Computed values

1. filled skutterudite LaRu₄Sb₁₂: WC (remark: doubtful: it includes the strain energy of another functional's geometry) ΔHf -0.38 eV per atom
2. Bi4Te4SeS in P2/m, -0.75% uniaxial strain along [010]: r²SCAN+D3(BJ) atomic volume 32.3 Å³/atom
3. SrAgCoF₆ in Cc: PBE+U atomic volume 16.0 Å³/atom
4. C₉H₁₁ClN₂O in P1̄, at p = 2 GPa: optB88-vdW (remark: doubtful) effective mass of electrons 5.06 m_0
5. Al₂Si₂S₅O in Cm: mTASK calculated electronic band gap 3.43 eV
6. bismuth monotelluride in Fm3̄m, under biaxial strain of +1.5% in the (001) plane: OFR2 density of states within about 0.2 eV of the Fermi energy 0.812 states/eV per atom, average Fermi velocity 11.22 10⁵ m/s, strain energy per atom 6.172 meV per atom, average in-plane normal stress (+ tensile, − compressive) 1.911 GPa
7. Yb₂AgAuIn₄ in Amm2, ε_[010] = +3%, uniaxial: GGA-PBEsol (remark: doubtful: the average over energy may be far from the value at the Fermi level itself, and can even change the other way) density of states within about 0.2 eV of the Fermi energy 2.374 states/eV per atom
8. NiPtO4 in P-3m1, -1% uniaxial strain along [0001]: SCAN0 calculated minimum direct band gap 2.522 eV
9. Sr₄BiSbBr₂ in P2₁/m: HSEsol calculated electronic band gap 1.23 eV
10. Sc₄PSeS₂ in P2/m, (100)-plane biaxial strain: +2%, cell clamped out of plane: r²SCAN density of states within about 0.2 eV of the Fermi energy 0.458 states/eV per atom, strain energy per atom 9.658 meV per atom, average in-plane normal stress (+ tensile, − compressive) 4.127 GPa
11. quaternary Heusler CrFeCoGe, under biaxial strain of +0.8% in the (001) plane: r²SCAN+rVV10 atomic volume 11.3 Å³/atom
12. ordered Cd₀.₁₂₅Zn₀.₈₇₅Te in P3m1: r²SCAN-L (remark: doubtful: it includes the strain energy of another functional's geometry) ΔHf -0.52 eV per atom
13. Ge₂MgS₂Te in P3̄m1: r²SCAN mass density 4.662 g/cm^3, average nearest-neighbour interatomic distance 2.742 Å, a-axis length 3.934 Å, lattice parameter c 9.603 Å, average distance from the Mg site to its 6 nearest neighbors 2.676 Å
14. C₄Cl₆ in C2/m, at p = 3 GPa: LDA directionally averaged hole effective mass (harmonic mean) 1.502 m_0
15. ZnSnBr₆ in R3̄: PET-MAD-S 1.6 (machine-learned potential) lowest q = 0 optical phonon frequency ν_opt (minus sign if imaginary) 33.23 cm-1
16. Ga₃Sn₂ in R3̄m: HSE ΔHf 0.14 eV per atom
17. MnCo₄Pd in P3m1: PET-OMat-S (machine-learned potential) atomic volume 11.7 Å³/atom
18. MgPbZn₂Te₄ in Amm2: PET-MAD-S 1.6 (machine-learned potential) ΔHf -0.57 eV per atom
19. C3H3BrN2O3 in P21/m, -0.5% biaxial strain in the (100) plane: r²SCAN+D3(BJ) (remark: doubtful) directionally averaged hole effective mass (harmonic mean) 2.827 m_0
20. Ti3Se4 in C2/m, -0.75% uniaxial strain along [001]: GGA-PBEsol a-axis length 13.43 Å, cell length b 3.472 Å, lattice parameter c 6.334 Å, mass density 5.818 g/cm^3, average nearest-neighbour interatomic distance 2.536 Å, minimum distance from Ti to its nearest neighbors 2.515 Å
21. ordered MnIn₀.₅Al₀.₅ in P4/mmm: RPA@PBEsol (remark: doubtful: it includes the strain energy of another functional's geometry) ΔHf -0.05 eV per atom
22. MnAl2Ge in Cmcm, no spin: MS1 (remark: doubtful: it relaxed to a cell whose proportions differ from the given one's by over 8%) atomic volume 14.2 Å³/atom
23. monoclinic WO3 in P21/c, +1.5% biaxial strain in the (010) plane, other dimensions held: HSE calculated electronic band gap 2.49 eV; vs experimental value: WO3 (P21/c): band gap 2.8 eV (n-type)
24. NaAgO₂ in Pmmm: r²SCAN directionally averaged hole effective mass (harmonic mean) 1.839 m_0
25. Pb₂ZnSnTe₄ in P4/mmm, at p = 0.5 GPa: GGA-PBEsol density of states within about 0.2 eV of the Fermi energy 0.234 states/eV per atom
26. Be₄CdTe₅ in I4̄m2: MGGAC optical absorption threshold at 10 per micron 3.944 eV, optical reflectance for 589 nm light 19.97 %, 589 nm refractive index 2.616, 589 nm extinction coefficient 0.000, 193 nm refractive index 2.335, 193 nm extinction coefficient 3.044
27. Tl3PoF in Pm-3m: HSE atomic volume 30.5 Å³/atom
28. Pt₄NiAl₂Si₃ in Amm2: GGA-PBEsol (remark: doubtful) density of states within about 0.2 eV of the Fermi energy 0.311 states/eV per atom
29. ordered Hf₀.₅Ti₀.₅MoN in Pm: LDA atomic volume 12.3 Å³/atom
30. Ge₃Si₆C in R3m: mBEEF density of states within about 0.2 eV of the Fermi energy 0.033 states/eV per atom
31. H6SeSBr2 in R3m, +1% biaxial strain in the (0001) plane, other dimensions held: MACE-MPA-0+D3(BJ) (machine-learned potential) strain energy per atom 0.461 meV per atom, average in-plane normal stress (+ tensile, − compressive) 0.421 GPa
32. ordered Sr₂Al₂.₅Ga₀.₅ in Amm2: rMS-RPBEl (remark: doubtful: it includes the strain energy of another functional's geometry) ΔHf -0.23 eV per atom